Simulation summary

With optB88-vdW, we obtain for Al_Si in cobalt silicide Co3Si (P63/mmc) (1 out of 6) (remark: doubtful: it includes the strain energy of another functional's geometry) a ΔE_sub of 0.64 eV.
Calculations on the (11-20) ordered Cd0.4Zn0.6S0.2Te0.8 surface (R3m) (6.5 Å thick) with DFT (LDA) yield a CBM depth below vacuum of 3.92 eV.